1. surface-hydroxylated m-HfO2(-111) (2.3 OH_t and 2.3 OH_br per nm²), C atom (in C12H30N4W; bonded to N and 3 C; C-N 1.51 Å, C-C 1.53 to 1.54 Å) of reacted W(NtBu)2(NMe2)2 (turned into C12H31N4OW (with OH from the slab, on Hf and O)), adsorbed at an areal density of 0.57/nm²: PBEsol ΔSCF on r2SCAN+rVV10 geometries (remark: its lab check passed, but had no case like this; other products may be lower) C 1s core-level binding energy (CLBE, from the surface's pre-adsorption vacuum level, aligned to one measured peak) 290.64 eV
2. AlN(10-10) (clean surface), C atom (in C4H12N2Sn; bonded to 3 H and N; C-N 1.44 Å; one of 2 alike) of reacted Sn(NMe2)4 (split into C4H12N2Sn (on Al and N), C2H6N (on Al and N) and C2H6N (on Al)), adsorbed at an areal density of 0.59/nm²: PBEsol ΔSCF on r2SCAN+rVV10 geometries (remark: its lab check passed, but had no case like this; other products may be lower) C 1s core-level binding energy (CLBE, from the surface's pre-adsorption vacuum level, aligned to one measured peak) 289.69 eV
3. β-Si3N4(0001) (6.0 NH2/nm², 6.0 NH/nm²), C atom (in C2H7NSi; bonded to 3 H and N; one of 2 alike) of the adsorbed product of the step N-SiH(NMe2)2* + H → N-SiH(NMe2)* + HNMe2 (earlier: SiH(NMe2)3 binds at N-H and loses NMe2 as HNMe2), adsorbed at an areal density of 0.67/nm²: HSE06 ΔSCF on r2SCAN+rVV10 geometries (remark: its lab check passed, but had no case like this; the product may have lower forms) C 1s core-level binding energy (CLBE, from the surface's pre-adsorption vacuum level, aligned to one measured peak) 290.08 eV
4. hydroxyl-covered (0001) face of alpha-Al2O3 bearing 15.3 bridged OH groups per square nanometre, C atom (in a molecule with no bond to the surface; bonded to H, C and 2 Co) of intact adsorbed dicobalt hexacarbonyl tert-butylacetylene, adsorbed at an areal density of 0.73/nm²: r2SCAN ΔSCF on r2SCAN+rVV10 geometries (remark: its lab check passed, but had no case like this) C 1s core-level binding energy (CLBE, from the surface's pre-adsorption vacuum level, aligned to one measured peak) 288.97 eV
5. adsorbate-free Mo(110), C atom (bonded to 3 F, and to Mo of the surface) of intact adsorbed CF3, adsorbed at an areal density of 0.89/nm²: RPBE ΔSCF on r2SCAN+rVV10 geometries (remark: its lab check passed, but had no case like this) C 1s BE (vs. EF, one-point calibration to experiment) 289.54 eV
6. amorphous InGaZnO4 with 6.9 OH per nm², C atom (in a molecule with no bond to the surface; bonded to O and Mo; one of 6 alike) of intact adsorbed Mo(CO)6, coverage 0.86 per nm²: PBEsol ΔSCF on r2SCAN+rVV10 geometries (remark: its lab check passed, but had no case like this; one small patch, and a learned potential made the glass; the surface is metastable, as it has a lower form) C 1s core-level binding energy (CLBE, from the surface's pre-adsorption vacuum level, aligned to one measured peak) 292.15 eV
7. clean β-Ga2O3(010) surface, C atom (in CH3AlCl; bonded to 3 H and Al) of reacted AlMe2Cl (split into CH3AlCl (on Ga and O) and CH3 (on Ga)), adsorbed at an areal density of 0.73/nm²: HSE06 ΔSCF on r2SCAN+rVV10 geometries (remark: its lab check passed, but had no case like this; the surface is metastable, as it has a lower form; other products may be lower) C 1s core-level binding energy (CLBE, from the surface's pre-adsorption vacuum level, aligned to one measured peak) 289.34 eV
8. adsorbate-free Ta(110), C atom (bonded to 3 H and N; one of 4 alike) of intact adsorbed SiMe2(NMe2)2, adsorbed at an areal density of 0.81/nm²: PBEsol ΔSCF on r2SCAN+rVV10 geometries (remark: its lab check passed, but had no case like this; at best metastable, as a reacted form is lower) C 1s BE (vs. EF, one-point calibration to experiment) 285.96 eV